- NbS2, sheet, two layers, turned 180°, S over a hollow: r2SCAN+rVV10 work function Φ 6.27 eV